tetragonal Ga2 Mg1 Se4 in I-42m, tetragonal by r²SCAN → reciprocal of the direction-averaged inverse hole effective mass 0.697 m0
zinc-blende CdS by PBEsol → direction-averaged lattice contribution to the thermal conductivity at 300 K 15.73 W/(m·K), Tr(κ_L)/3 at 300 K with zero isotopic mass variance 16.63 W/(m·K) [experiment: CdS (P63mc): thermal conductivity = 20 W/(m K) (300 K, approximate)]
orthorhombic ordered In0.25Al0.75P0.75Sb0.25 in Pmm2, orthorhombic, +3% biaxial strain in the (001) plane by HSE06 (remark: without LO-TO splitting) → top zone-centre optical mode 411 cm^-1
rhombohedral Cs1 H1 S1 in R3m, rhombohedral by HSE06 → calculated lowest direct band-gap energy E_dir 4.234 eV
Cs2VMnF6 in Fm-3m by LAK → formation energy per atom -3.21 eV per atom
Ca2MgCrO6 in I4/m by HSE06 → volume 10.7 Å3/atom
cubic In6 Ti1 in Fm-3m, cubic by MACE-MPA-0 (machine-learned potential) → Hill shear modulus 19.87 GPa, E_Hill 52.45 GPa, stiffness matrix element C11 72.69 GPa, stiffness matrix element C12 36.41 GPa, stiffness matrix element C44 21.12 GPa, polycrystalline Poisson's ratio ν (Hill average) 0.320
orthorhombic Ba4 O1 P2 in Cmce, orthorhombic, +1% biaxial strain in the (001) plane, other dimensions held by r²SCAN → calculated lowest direct band-gap energy E_dir 1.287 eV